r²SCAN run on AgAuCd2 (space group Fm-3m, #225) finished: crystal density = 11.75 g/cm³, E_hull (compound itself excluded from the hull) = 1 meV atom⁻¹, energy of cohesion = 2.27 eV atom⁻¹, total DOS at the Fermi energy = 0.24 per eV per atom
r²SCAN run on Li4Pd2HF (space group P-3m1) finished: crystal density = 4.97 g/cm³, E_hull (compound itself excluded from the hull) = 42 meV atom⁻¹, energy of cohesion = 3.29 eV atom⁻¹, total DOS at the Fermi energy = 0.13 per eV per atom
r²SCAN+rVV10 run on alpha-PbSnF4 (space group P4/nmm) finished: crystal density = 7.12 g/cm³, energy of cohesion = 4.21 eV atom⁻¹ [lab value: density = 6.57 g/cm³ (tetragonal, X-ray density)]
r²SCAN run on rock-salt tin arsenide (space group Fm-3m, #225) finished: crystal density = 6.77 g/cm³, energy of cohesion = 3.11 eV atom⁻¹, total DOS at the Fermi energy = 0.307 per eV per atom
r²SCAN run on AlB2-type MgB2 (space group P6/mmm) finished: crystal density = 2.66 g/cm³, E_hull (compound itself excluded from the hull) = -29 meV atom⁻¹, energy of cohesion = 4.88 eV atom⁻¹, total DOS at the Fermi energy = 0.22 per eV per atom [lab value: density = 2.57 g/cm³, cohesive energy = 323.3 kcal/mol (derived from the formation enthalpy)]
PBE run on ScMnPd6 (space group Fm-3m, #225) finished: crystal density = 9.86 g/cm³, E_hull (compound itself excluded from the hull) = 12 meV atom⁻¹, energy of cohesion = 4.31 eV atom⁻¹, total DOS at the Fermi energy = 0.78 per eV per atom
r²SCAN run on SrGaSi (space group Pmmm, #47) finished: crystal density = 4.30 g/cm³, E_hull (compound itself excluded from the hull) = -6 meV atom⁻¹, energy of cohesion = 3.65 eV atom⁻¹, total DOS at the Fermi energy = 0.33 per eV per atom
r²SCAN run on Na2PtH2 (space group Fdd2, #43) finished: crystal density = 4.88 g/cm³, E_hull (compound itself excluded from the hull) = 78 meV atom⁻¹, energy of cohesion = 2.80 eV atom⁻¹
r²SCAN run on Ca3PbSn2 (space group Cmcm, #63) finished: crystal density = 5.08 g/cm³, E_hull (compound itself excluded from the hull) = 1 meV atom⁻¹, energy of cohesion = 3.32 eV atom⁻¹, total DOS at the Fermi energy = 0.41 per eV per atom
r²SCAN run on CaTm2S4 (space group Pnma, #62) finished: crystal density = 5.25 g/cm³, E_hull (compound itself excluded from the hull) = -12 meV atom⁻¹ [lab value: density = 5.25 g/cm³ (orthorhombic)]
rev-vdW-DF2 run on 3R β-indium(III) selenide finished: crystal density = 6.08 g/cm³, E_hull (compound itself excluded from the hull) = 7 meV atom⁻¹ [lab value: In2Se3 (P63/mmc): density = 5.67 g/cm³]
r²SCAN run on HgGe6Si12N24 (space group P-6) finished: crystal density = 4.65 g/cm³, energy of cohesion = 5.32 eV atom⁻¹
r²SCAN+rVV10 run on Li2CrCl6 (space group P-31m, #162) finished: crystal density = 2.69 g/cm³, E_hull (compound itself excluded from the hull) = 108 meV atom⁻¹, energy of cohesion = 3.22 eV atom⁻¹, total DOS at the Fermi energy = 0.42 per eV per atom
r²SCAN+rVV10 run on Sc2HfSe4 (space group P21/m) finished: crystal density = 6.28 g/cm³, E_hull (compound itself excluded from the hull) = 38 meV atom⁻¹, energy of cohesion = 5.47 eV atom⁻¹, total DOS at the Fermi energy = 0.39 per eV per atom
r²SCAN run on BaAcNi3As3O (space group P4/nmm, #129) finished: crystal density = 7.38 g/cm³, E_hull (compound itself excluded from the hull) = -22 meV atom⁻¹, energy of cohesion = 4.75 eV atom⁻¹, total DOS at the Fermi energy = 0.56 per eV per atom
r²SCAN run on Mg2AlSi3 (space group P4/mmm, #123) finished: crystal density = 2.69 g/cm³, E_hull (compound itself excluded from the hull) = 318 meV atom⁻¹, energy of cohesion = 3.29 eV atom⁻¹, total DOS at the Fermi energy = 0.37 per eV per atom